Computed values

With DFT-r2SCAN, we obtain for Ni3CoHf2Si4 (space group Cm) a density of electronic states g(E) within roughly 0.2 eV on either side of the Fermi level of 0.642 states/eV per atom. Calculations on AlCa2Ba (space group Cmcm) with DFT-HSE06 yield a density of electronic states g(E) within roughly 0.2 eV on either side of the Fermi level of 0.732 states/eV per atom, a G_Hill of 12.14 GPa, an E_VRH of 30.41 GPa, a polycrystalline Poisson's ratio ν (Hill average) of 0.252, a polycrystalline P-wave velocity of 3.830 km/s and a polycrystalline transverse sound velocity of 2.205 km/s. Calculations on InHgBa (space group C2/m) with N12 yield a density of electronic states g(E) within roughly 0.2 eV on either side of the Fermi level of 0.605 states/eV per atom. With DFT-r2SCAN, we obtain for FeCrH (space group Pmma) a density of electronic states g(E) within roughly 0.2 eV on either side of the Fermi level of 0.730 states/eV per atom. Calculations on Gd2C (digadolinium carbide) (space group R-3m) (-1% uniaxial strain along [0001]) with PBEsol+SOC yield a density of electronic states g(E) within roughly 0.2 eV on either side of the Fermi level of 0.673 states/eV per atom, a max. atomic spin moment ms of 6.943 μB and a maximum on-site orbital magnetic moment (absolute value) of 0.007 μB. Calculations on CrPd5P (space group P4/mmm) with DFT-r2SCAN yield a density of electronic states g(E) within roughly 0.2 eV on either side of the Fermi level of 0.607 states/eV per atom, a spin polarisation near the Fermi level of 73.26 % and a max. atomic spin moment ms of 3.262 μB. With DFT-HSE06, we obtain for GaIn3P2Sb2 (space group Pm) a density of electronic states g(E) within roughly 0.2 eV on either side of the Fermi level of 0.040 states/eV per atom. With optB88-vdW, we obtain for L12-ordered PtFe3 (+3% uniaxial strain along [110]) (remark: doubtful: the cells may differ in a second way, such as a distortion that only some of them made, so their differences needn't come from the stated change) a density of electronic states g(E) within roughly 0.2 eV on either side of the Fermi level of 1.054 states/eV per atom.